| compound | case | theory | remark | result |
|---|---|---|---|---|
| reaction Rh(cyclo[CCHCHCHCH])(CO)2* → Rh(CO)2* + cyclo[CCHCHCHCH]* on Si-terminated MnP-type RhSi(011) (axes b < a < c) | - | harmonic transition-state theory on rev-vdW-DF2 | this method missed its lab check on barriers; an adsorbate's ring lies on the surface, and has nearly left its metal | log10 kf(200 °C) in s⁻¹ 6.8; log10 kf(300 °C) in s⁻¹ 7.9; log10 kf(400 °C) in s⁻¹ 8.7 |
| single CO2 molecule on unsupported monolayer h-BN containing a triangular V9 pore (6 B + 3 N removed) with one H on each of the 9 rim atoms | permeation TS | r2SCAN+rVV10 | - | average in-plane outward relaxation of the nearest H atoms away from the guest 0.07 Å; average in-plane outward relaxation of the nearest N atoms away from the guest 0.05 Å |